Computed values

La4Y2SbP3 (No. 38) was studied in PET-OMAD-S (machine-learned potential), where its average volume per atom equals 26.0 Å3/atom.